DFT results

formula, symmetry, functional, remark, enthalpy of mixing ΔH_mix from the F-43m end members AlP and AlSb [meV per atom]
cubic Al4Sb3P, P-43m, DFT-HSE06, doubtful: it includes the strain energy of another functional's geometry, 57.06
tetragonal Al2SbP, P-4m2, DFT-PBE, -, 74.44
cubic Al4SbP3, P-43m, DFT-PBE, doubtful: it includes the strain energy of another functional's geometry, 62.38